{"compound": "Ba4EuPt3O12", "space_group": "C2/m", "method": "HSE", "calculated E_g (one spin channel) [eV]": 3.88}
{"compound": "LaNi₂SnSb", "space_group": "P4/nmm", "method": "r²SCAN", "density of states at the Fermi energy including spin-orbit interaction [per eV per atom]": 0.47}
{"compound": "NaV₂O₄", "space_group": "Pmmn", "method": "r2SCAN+U", "C11 [GPa]": 248, "C12 [GPa]": 18.5, "C13 [GPa]": 79.7, "C22 [GPa]": 107, "C23 [GPa]": 24.0, "C33 [GPa]": 269}
{"compound": "Mn₂FePt₉", "space_group": "P4/mmm", "method": "r²SCAN", "site-projected magnetic moment of Mn [μB]": 4.08, "site-projected magnetic moment of Fe [μB]": 3.56}